Simulation summary

Q: What does r²SCAN give for PbSc2TiO6 in R32?
A: The calculated Eg is 1.71 eV.